Calculated properties

Formula  Symmetry  System  Functional  Average volume per atom [Å3/atom]
GaNiO3  P63/mmc  (11-20) biaxial strain, ε = +0.5%  r²SCAN  9.9
CGe2Si3  I-4m2  -2.4% uniaxial strain parallel to [110]  LDA  16.3
tetragonal silver tetraiodocadmate  I-42m  -  BEEF-vdW  41.8
As3Be2PSn2  C2  -  r²SCAN  21.6
Ba4CuZn  P4/mmm  -  r2SCAN+SOC  42.2
Cd8SeTe7  P-42m  -  GGA-PBEsol  33.4
B1 barium monoxide  -  at p = 2 GPa  PET-OMat-S (machine-learned potential)  21.5
Au3Y4Zn  P4/mmm  -  vdW-DF2  24.2